Calculated properties

1. an In vacancy near the interface of Al2O3 on In0.5Ga0.5As(110), 2.6 Å into the In0.5Ga0.5As from interface 2, the lower (110) face of In0.5Ga0.5As against Al2O3, at a site bonded to 4 As: HSE (remark: one site in one model; one charge is only metastable; includes a wider rearrangement of the stack; the carrier is trapped on other atoms nearby; the defect moves or rebonds away from this site; not converged with the cell's size; a charge may be bound only by the small cell; an unsure charge correction; this method missed its lab check; includes rebonding) vertical level above valence band of In0.5Ga0.5As (charge -2 to -3) 1.43 eV, relaxation energy after the vertical transition (charge -2 to -3) 0.86 eV, vertical level above valence band of In0.5Ga0.5As (charge -3 to -2) 0.01 eV, relaxation energy after the vertical transition (charge -3 to -2) 0.56 eV, mass-weighted displacement ΔQ between the charge states (-2/-3) 5.5 amu^½ Å